Calculated properties

Task: estimate the PET-OMAD-S (machine-learned potential) result for A15 GeV3 ((001) plane strained biaxially by -4.5%, remaining dimensions unchanged).
Answer: energy relative to the unstrained cell 75.97 meV/atom and mean in-plane stress, positive in tension -23.37 GPa

Q: What does PBEsol give for PtNiGeSi (Pm)?
A: The volume is 14.0 Å³ per atom.

Task: estimate the rVV10 result for α-SeSn (Pnma) (+1.2% shear deformation between [001] and [100]) (remark: without LO-TO splitting).
Answer: highest zone-center phonon 173 cm⁻¹

Task: estimate the PBE result for cubic AsCMn3 (Pm-3m) (remark: not the ground state).
Answer: density 7.575 g/cm³, mean distance to the nearest neighbour 2.061 Å, lattice constant a 3.807 Å and mean distance from the As site to its 12 nearest neighbours 2.692 Å